Computed values

W2IrNi (Pmmm)
functional: HSE06 hybrid DFT
calculated band gap: 0.00 eV

Ga2PSb (R3m, No. 160), -1.2% uniaxial strain parallel to [0001]
functional: r2SCAN meta-GGA
calculated band gap: 0.00 eV

kesterite SnCu2BeS4
functional: DD-RSH-CAM
calculated band gap: 2.34 eV

HgCd3S2Te2 (P3m1, No. 156)
functional: HSE06 hybrid DFT
calculated band gap: 0.52 eV

Ag2SnSe3 (Imm2)
functional: DFT (PBEsol)
calculated band gap: 0.00 eV
experiment: Ag2SnSe3 (phase not stated): band gap = 0.84 eV (77 K, photoelectric measurements)

YGaAl3N5 (Imm2), +1.5% biaxial strain in the (100) plane
functional: DFT (PBEsol)
calculated band gap: 1.93 eV

tetragonal silicon disulfide, sheared by +1.12% between the [110] and [001] axes
functional: HSE06 hybrid DFT
calculated band gap: 4.24 eV

Mg5SrP4 (P-3m1, No. 164)
functional: HSE06 hybrid DFT
calculated band gap: 1.90 eV

TlScLi2S2Se2 (P1, No. 1), -0.75% uniaxial strain parallel to [010]
functional: vdW-DF-cx
calculated band gap: 1.58 eV

SbN2F5 (Immm, No. 71)
functional: DSH+SOC
calculated band gap: 11.02 eV

VSnHf2Se8 (P3m1, No. 156)
functional: PBEsol+SOC
calculated band gap: 0.00 eV

Sn3Ge8Si (P3m1, No. 156)
functional: DFT-LDA
calculated band gap: 0.00 eV

Al5P3As2 (Imm2, No. 44), under 1 GPa pressure
functional: HSE06 hybrid DFT
calculated band gap: 2.11 eV

Ge5SiN8 (R-3m)
functional: B3PW91
calculated band gap: 3.85 eV

ZrTlCsF6 (P312, No. 149)
functional: BEEF-vdW
calculated band gap: 5.04 eV

HgCd2Mg2Te5 (R3m, No. 160)
functional: HSE06 hybrid DFT
calculated band gap: 1.29 eV